Calculated properties

DFT-HSE06 gives Cs3Cd2InBr8 [P-3m1, no. 164] a calculated band gap Eg of 2.73 eV.